[LAK on r²SCAN geometries] non-crystalline InGaZnO4, Zn atom (bonded to 4 O; 3.67 Å from the defect) at an O vacancy (charge +2; the missing O was bonded to 1 Ga and 2 Zn; nearest metals Zn at 2.3 Å, Zn at 3.0 Å, Ga at 3.4 Å, Zn at 3.5 Å and Ga at 3.6 Å) (remark: such values missed their lab check; a learned potential made the glass; includes a lasting rearrangement of the glass; the sign means little, as η is near 1): C_Q(⁶⁷Zn) = 42.6 MHz
[DFT-r2SCAN] a-GaZnO (Ga:Zn = 1:5), Zn atom (bonded to 4 O; 3.33 Å from the defect) at an O vacancy holding one H (charge -1; as H on metal; the missing O was bonded to 1 Ga and 3 Zn; nearest metals Zn at 1.4 Å, Zn at 1.9 Å, Zn at 2.0 Å, Ga at 2.3 Å and Zn at 3.3 Å) (remark: such values missed their lab check; a learned potential made the glass; it may ionize in a larger cell; metals trap two of the electrons, and in HSE06 such forms are almost never as stable as charge +1): C_Q(⁶⁷Zn) = 24.0 MHz, η_Q = 0.16
[DFT-r2SCAN] amorphous phase of In-Ga-Zn-O with 5:1:6 cation stoichiometry, Zn atom (bonded to 5 O; 3.95 Å from the defect) at an O vacancy holding one H (charge +1; as H on metal; the missing O was bonded to 2 In and 2 Zn; nearest metals Zn at 2.0 Å, In at 2.2 Å, Zn at 2.2 Å, In at 2.3 Å and Ga at 3.7 Å) (remark: such values missed their lab check; a learned potential made the glass): C_Q(⁶⁷Zn) = 22.2 MHz, η_Q = 0.84
[LAK on r²SCAN geometries] a-InZnO (In:Zn = 1:3), Zn atom (bonded to 4 O; 3.00 Å from the defect) at an O vacancy holding one H (charge +1; as H on metal; the missing O was bonded to 2 In and 2 Zn; nearest metals Zn at 1.8 Å, In at 2.2 Å, In at 2.4 Å, Zn at 2.6 Å and Zn at 3.0 Å) (remark: such values missed their lab check; a learned potential made the glass): C_Q(⁶⁷Zn) = 23.5 MHz
[LAK on r²SCAN geometries] amorphous phase of In-Ga-Zn-O with 1:3:2 cation stoichiometry, Zn atom (bonded to 4 O; 3.79 Å from the defect) at an O vacancy holding one H (charge -1; as H on metal; the missing O was bonded to 1 In, 1 Ga and 1 Zn; nearest metals Zn at 1.8 Å, In at 2.3 Å, Ga at 2.8 Å, Zn at 3.2 Å and Ga at 3.5 Å) (remark: such values missed their lab check; a learned potential made the glass; metals trap two of the electrons, and in HSE06 such forms are almost never as stable as charge +1; includes a lasting rearrangement of the glass): C_Q(⁶⁷Zn) = -20.3 MHz
[LAK on r²SCAN geometries] amorphous phase of In-Ga-Zn-O with 1:3:6 cation stoichiometry, Zn atom (bonded to 4 O; to 5 O without the defect; 3.29 Å from the defect) at an O vacancy (charge +2; the missing O was bonded to 1 Ga and 3 Zn; nearest metals Ga at 2.1 Å, Zn at 2.4 Å, Zn at 2.4 Å, Zn at 2.6 Å and Zn at 2.9 Å) (remark: such values missed their lab check; a learned potential made the glass; includes a lasting rearrangement of the glass): C_Q(⁶⁷Zn) = 5.5 MHz
[HSE06 on r²SCAN geometries] amorphous phase of In-Ga-Zn-O with 4:1:1 cation stoichiometry, Zn atom (bonded to 5 O at 1.97 to 2.28 Å), pristine, quenched model 4 (remark: such values missed their lab check; a learned potential made the glass): C_Q(⁶⁷Zn) = -18.6 MHz
[HSE06 on r²SCAN geometries] amorphous In-Ga-Zn oxide (In:Ga:Zn = 2:1:2), Zn atom (bonded to 4 O at 1.95 to 1.99 Å), defect-free, quenched sample 2 (remark: such values missed their lab check; a learned potential made the glass): C_Q(⁶⁷Zn) = 14.8 MHz
[HSE06 on r²SCAN geometries] amorphous phase of In-Ga-Zn-O with 4:2:3 cation stoichiometry, Zn atom (bonded to 5 O; 3.41 Å from the defect) at an O vacancy (charge 0; the missing O was bonded to 2 In and 1 Ga; nearest metals Ga at 1.4 Å, In at 1.8 Å, In at 2.3 Å, Zn at 2.7 Å and Zn at 3.4 Å) (remark: such values missed their lab check; a learned potential made the glass): C_Q(⁶⁷Zn) = 19.0 MHz